DFT results

Crystal & Space group & Case & Theory & Result \\
\hline
cubic RuAl & Pm3̄m & freestanding 1.12-nm-thick (111)-oriented thin film, 13 atomic layers, Al-terminated on both sides, ordered F adlayer of 6.5 atoms/nm² on the top surface, T = 300 K, transport along [101̄], projected onto atomic spheres & r2SCAN & share of the ballistic conductance (on the adsorbed F) 0.7 %; share of the ballistic conductance (layer 1 from the top, Al) 1.0 %; share of the ballistic conductance (layer 2 from the top, Ru) 17.9 %; share of the ballistic conductance (layer 3 from the top, Al) 0.8 %; share of the ballistic conductance (layer 4 from the top, Ru) 14.3 %; share of the ballistic conductance (layer 5 from the top, Al) 0.3 % \\
cubic CoAl & Pm3̄m & isolated [110] wire in vacuum, 1.74 nm in diameter,, 84 atoms per unit cell, composition Al₄₂Co₄₂, T = 300 K, transport along the wire axis, projected onto atomic spheres & PBEsol & share of the ballistic conductance (on the undercoordinated atoms) 71.0 % \\